r²SCAN predicts that 99Ru Mössbauer spectroscopy of FeRu$_6$Al$_5$ [Immm] has an average isomer shift relative to Ru metal of -0.34 mm/s.
r²SCAN+rVV10 predicts that 121Sb Mössbauer spectroscopy of Ba$_5$Bi$_2$Sb [Pbam] has a Sb Mössbauer isomer shift with respect to InSb of 0.78 mm/s, a Sb quadrupole coupling constant of -5.69 mm/s, an EFG tensor eigenvalue V$_{zz}$ for Sb of 13.0 ×10²¹ V/m² and a η of the EFG at Sb of 0.34.
r²SCAN+rVV10 gives SrThP$_2$ [R$\bar{3}$m] a splitting of the top two valence bands of 0.00 eV.
r²SCAN gives 99Ru Mössbauer spectroscopy of ZrRuIrIn [F$\bar{4}$3m] a Ru Mössbauer isomer shift with respect to ruthenium metal of -0.58 mm/s and a Ru quadrupole coupling constant of 0.00 mm/s.
r²SCAN predicts that Au$_4$GaSb [P$\bar{1}$] has a worst-axis ρ$_{0λ}$ of 12.5 ×10⁻¹⁶ Ω m².
r²SCAN predicts that SrScPt$_2$Zn$_2$ [P$\bar{3}$m1] has an unscreened Drude plasma energy of 4.77 eV, a minimum principal-axis bare plasma energy ħω_p,min of 2.80 eV, a lowest volume plasmon energy E$_p$ of 11.57 eV, a −ε$_1$/ε$_2$ at 633 nm of 0.21, a solar absorptance of an opaque sample of 41 % and a T$_{lum}$ (film thickness 10 nm) of 34 %.
r²SCAN predicts that PaMoO$_5$ [C2/c] has a nearest-neighbour Mo–O distance of 1.94 Å and a nearest-neighbour Pa–O distance of 2.03 Å.
r²SCAN predicts that Ba$_3$Sr$_2$Ca$_4$ [C2/m] has a calculated energy gap of 0.00 eV.